Computed values

1. low-density a-InGaZnO₄ model with ρ = 5.24 g·cm⁻³, O atom (bonded to 2 Ga and 1 Zn; 3.78 Å from the defect) at interstitial H (charge -1; as a hydroxyl; nearest metals Ga at 2.5 Å, In at 2.6 Å, In at 2.9 Å, Ga at 2.9 Å and In at 3.0 Å): HSE06 on r2SCAN geometries (remark: such values missed their lab check; a learned potential made the glass; metals trap two of the electrons, and in HSE06 such forms are almost never as stable as charge +1; includes a lasting rearrangement of the glass) quadrupole coupling C_Q of ¹⁷O 5.56 MHz
2. bare C54-TiSi2(001), surface Ti atom (bonded to H and 8 Si, and to Si of the adsorbate; 0.1 Å above the adsorbate-free surface's top heavy atom) beside intact adsorbed SiH2Cl2, coverage 0.64 per nm²: PBEsol ΔSCF on r2SCAN+rVV10 geometries (remark: its lab check passed, but had no case like this; the thin slab distorts; the surface is metastable, as it has a lower form; at best metastable, as a reacted form is lower) core-level Ti 2p3/2 binding-energy shift (relative to the substrate's own line) 0.49 eV
3. the gas-phase dissociative electron attachment e⁻ + TiCl2(NEtMe) → TiCl(NEtMe)⁻ (rearranged) + Cl: B2GP-PLYP-D3(BJ)//ωB97X-D3(BJ) (remark: not checked against measurements; spin-contaminated) thermochemical threshold energy at 0 K 4.42 eV
4. In-Ga-Zn oxide (amorphous, 1:4:1 metal atomic ratio), Ga atom (neighbours O at 1.83, 1.85, 1.87 and 1.94 Å; nearest metal Zn at 2.78 Å; 4.77 Å from the defect) at an O vacancy (charge +1; the missing O was bonded to 1 Ga and 2 Zn; nearest metals Zn at 1.6 Å, Ga at 2.0 Å, Zn at 2.2 Å, Ga at 3.2 Å and In at 3.6 Å): r2SCAN meta-GGA (remark: a learned potential made the glass; this form is never the stable one in HSE06) net s spin on the atom (in its PAW sphere) 0.002 electrons, net p spin on the atom (in its PAW sphere) 0.003 electrons, net d spin on the atom (in its PAW sphere) 0.001 electrons
5. (110)-oriented silicon in which every top surface atom carries one H atom, etch step (*Si)(*SiH)2SiH + HCl(g) → (*SiH)2SiHCl + *SiH (HCl breaking the Si-Si back bond), 1.25 nm² supercell: transition-state theory on HSE06-D3(BJ)//r2SCAN+rVV10 with a ωB97M-V cluster correction (remark: r2SCAN+rVV10 missed its lab check on barriers) log10 of the rate of crossing the barrier in s⁻¹ (from the gas at 1 Torr, per free site, 25 °C) -35.3, log10 of the rate of crossing the barrier in s⁻¹ (from the gas at 1 Torr, per free site, 250 °C) -18.8, log10 of the rate of crossing the barrier in s⁻¹ (from the gas at 1 Torr, per free site, 600 °C) -9.9, log10 of the rate constant of crossing the barrier in s⁻¹ (from the adsorbed state, 25 °C) -28.6
6. bare (100)-oriented TiN relative to amorphous Si₃N₄ with surface group densities of 4.3 nm⁻² for NH₂ and 4.3 nm⁻² for NH, initial uptake of (1-ethyl-1,4-cyclohexadiene)(ethylbenzene)ruthenium after the inhibitor trimethoxy(propyl)silane (100 Pa; a full layer wherever it stays), 10 Pa precursor partial pressure: transition-state theory on r2SCAN+rVV10 (no better than guessing on published processes) (remark: this method missed its lab check on sticking probabilities; first steps on ideal surfaces, not a film's selectivity; one patch of a glass that a learned potential made; the limits are for a further step that takes 1 s or no time; the slab has a lower form; this approach missed its lab check on selectivity) lower limit of log10 of the uptake rate on TiN(100) over that on Si3N4 (150 °C) -10.6, upper limit of log10 of the uptake rate on TiN(100) over that on Si3N4 (150 °C) -8.4
7. the aqueous cleavage of the Si-O bond of SiF3-OSi(OSiH3)3 (a cluster model of SiO2) by acid hydrolysis with H3O⁺, 3 further explicit waters, etchant at 1 mol/L, associative path: r2SCAN-D4/SMD//B3LYP-D4 (remark: this method missed its lab check; probably too high, as the hydronium must stay beside the bond) Gibbs energy of the fourth transition state relative to the separated reactants (Si-O breaks, 25 °C) 63.7 kJ/mol, Gibbs energy of the product complex relative to the separated reactants (25 °C) 46.3 kJ/mol
8. monoclinic hafnium oxide, Gd(Hf) center: DD-RSH-CAM distance from the Gd atom to its nearest neighbour, O (charge +1) 2.19 Å, displacement of the Gd atom from the lattice site (charge +1) 0.19 Å, distance from the Gd atom to its nearest neighbour, O (charge -1) 2.19 Å, displacement of the Gd atom from the lattice site (charge -1) 0.05 Å
9. bilayer of a-HfO₂ on top of a-InGaZnO₄, In atom (bonded to 5 O at 2.19 to 2.35 Å and 1 Ga at 2.96 Å; 1.9 Å from the defect's centre; 4.7 Å into the amorphous InGaZnO4 from the interface) at an O vacancy (charge 0; 6.5 Å into the amorphous InGaZnO4 from the interface) in a stack: HSE06 ΔSCF (remark: atoms' shifts narrowly missed their lab check; one small model of the interface) core-level In 3d binding-energy shift (relative to the mean line inside the amorphous InGaZnO4 without the defect) -0.08 eV
10. amorphous In-Ga-Zn oxide (In:Ga:Zn = 2:1:1), O atom (bonded to 3 In and 1 Ga; 3.41 Å from the defect) at an O vacancy (charge +2; the missing O was bonded to 3 In and 1 Zn; nearest metals In at 2.2 Å, In at 2.2 Å, In at 2.4 Å, Zn at 2.9 Å and In at 3.6 Å): HSE06 on r2SCAN geometries (remark: such values missed their lab check; a learned potential made the glass; includes a lasting rearrangement of the glass) quadrupole coupling C_Q of ¹⁷O -2.85 MHz
11. gaseous [AlH3]2, name: aluminium trihydride dimer: binary-encounter-Bethe (BEB) theory on Hartree-Fock orbitals with an ωB97M-V threshold (remark: not checked against measurements) electron-impact ionization rate coefficient (Maxwellian electrons, kT = 2 eV) 1.8e-16 m³/s, electron-impact ionization rate coefficient (Maxwellian electrons, kT = 3 eV) 1.8e-15 m³/s, electron-impact ionization rate coefficient (Maxwellian electrons, kT = 5 eV) 1.3e-14 m³/s, electron-impact ionization rate coefficient (Maxwellian electrons, kT = 10 eV) 6.7e-14 m³/s
12. polar orthorhombic (Pca21) ZrO₂ with Y on 6.25% of the cation sites and Ta on 6.25% of the cation sites, -2% biaxially strained (001) film, disorder represented by a single Zr₂₈Y₂Ta₂O₆₄ SQS, concerted polarization flip, polar and spacer layers exchanging roles: r2SCAN+rVV10 volume per cation site (at the transition state) 33.14 Å³, calculated band gap (at the transition state) 4.23 eV
13. F on O's site in amorphous In-Ga-Zn oxide (In:Ga:Zn = 1:2:1), at an O site originally bonded to Zn at 1.99 Å, In at 2.16 Å, Ga at 2.18 Å, In at 2.23 Å: HSE06 hybrid DFT (remark: a learned potential made the glass; not checked against measurements; one site in one model) reaction energy of filling the O vacancy (negative if favourable) (from ½F2, charge 0 when empty and +1 when filled, Fermi level at the conduction band minimum) -4.59 eV, reaction energy of filling the O vacancy (negative if favourable) (from ½F2, charge +2 when empty and +1 when filled, Fermi level at the conduction band minimum) -5.38 eV
14. single Cl atom adsorbed on a suspended 2H-MoS₂ monolayer: HSE06 hybrid DFT (remark: not checked against measurements) formation energy when neutral (from Cl2 gas) 0.77 eV
15. monoclinic zirconia [P2₁/c, #14], Os(Zr) center, spin state with total moment 2 μB for defect charge 0 and 1 μB for defect charge -1: HISS (remark: such values missed their lab check) emission width at 0 K (electron capture at charge 0) 0.56 eV
16. bare (111)-oriented iridium surface, surface Ir atom (bonded to 9 Ir, and to N of the adsorbate; 0.2 Å above the adsorbate-free surface's top heavy atom; one of 2 alike) beside intact adsorbed Zr(NMe2)4, adsorption density 0.98 nm⁻²: RPBE ΔSCF on r2SCAN+rVV10 geometries (remark: its lab check passed, but had no case like this) core-level Ir 4f7/2 binding energy (from the Fermi level, calibrated to one measured line) 60.68 eV, core-level Ir 4f7/2 binding-energy shift (relative to the substrate's own line) -0.12 eV